Simulation summary

Compound & Symmetry & System & Theory & Surface formation energy [J/m^2] \\
\hline
Cs2SrF4 & Cmce & (101) surface & r²SCAN+rVV10 & 0.35 \\